Simulation summary

## reaction Rh(C2H4)2(Cp)* → Rh(cyclo[CCHCHCHCH])(C2H4)2* + H* on Rh(111) precovered with 12.7 H per nm², 1.57 nm² cell
harmonic transition-state theory on RPBE//rev-vdW-DF2 results
remark: any barrier to entering the layer is left out; may be too fast, as any rise to the separated fragments isn't counted
log10 of the unblocked reaction probability per gas-surface encounter at 300 °C (no blocking by the layer): -12.3

## dissociation of adsorbed RuO3 into adsorbed RuO2 and O on I-precovered Ru(0001) (5.9 I atoms per nm²), 1.02 nm² cell
harmonic transition-state theory on optB88-vdW//rev-vdW-DF2 results
remark: the same calculation in rev-vdW-DF2 missed its lab check on clean surfaces' barriers; the saddle has no imaginary mode on a rigid slab; any barrier to entering the layer is left out
log10 of the unblocked reaction probability per gas-surface encounter at 300 °C (no blocking by the layer): 0.0

## the reaction Si2H6* → SiH3SiH2* + H* on Mo(110) precovered with 5.3 Cl per nm², 1.12 nm² cell
harmonic transition-state theory on rev-vdW-DF2 results
remark: this method missed its lab check on clean surfaces' barriers
log10 of the unblocked reaction probability per gas-surface encounter at 300 °C (no blocking by the layer): 0.0

## elementary step AlH2(acac)* → AlH2* + acac* over the Ir(111) slab, acac: acetylacetonate
harmonic transition-state theory on r²SCAN+rVV10//rev-vdW-DF2 results
remark: the same calculation in rev-vdW-DF2 missed its lab check on barriers; the path may rise further; the barrier may be far too high, as the path may not begin at the reactant's lowest pose; only an estimate, as no saddle converged
log10 of the reaction probability per gas-surface collision at 300 °C: -1.5